Computed values

At the r²SCAN level, the (001) surface of Ho2W2C3 (space group C2/m) shows a γ_surf of 2.11 J m⁻².
According to r²SCAN, Ca1 Ga2 O4(102̄) (space group No. 14) has a γ_surf of 1.24 J m⁻².